Calculated properties

Calculations on CH3C(CH2)N adsorbed on the Mo (321) facet with rev-vdW-DF2 yield a d(C_ads–Mo_surf), shortest of 2.31 angstrom, a d(H_ads–Mo_surf), shortest of 2.07 angstrom, a d(N_ads–Mo_surf), shortest of 2.09 angstrom, a longest C–H bond in the adsorbed species of 1.14 angstrom, a longest intra-adsorbate C-C bond length of 1.51 angstrom and an internal C-N bond length of the adsorbate of 1.39 angstrom.